Calculated properties

gas-phase reaction BiH2(NEtMe) → BiH2 + NEtMe; a collision-limit estimate on ωB97M(2)//PBE0-D3(BJ) (remark: not checked against measurements); log10 of an upper bound on the high-pressure rate constant in s⁻¹ (200 °C): 0.0; log10 of an upper bound on the high-pressure rate constant in s⁻¹ (300 °C): 3.2; log10 of an upper bound on the high-pressure rate constant in s⁻¹ (400 °C): 5.5
the gas-phase reaction Cd(OH)2 → Cd(OH) + OH; a collision-limit estimate on CCSD(T)//PBE0-D3(BJ) (remark: not checked against measurements); log10 of an upper bound on the high-pressure rate constant in s⁻¹ (200 °C): -20.3; log10 of an upper bound on the high-pressure rate constant in s⁻¹ (300 °C): -13.8; log10 of an upper bound on the high-pressure rate constant in s⁻¹ (400 °C): -9.1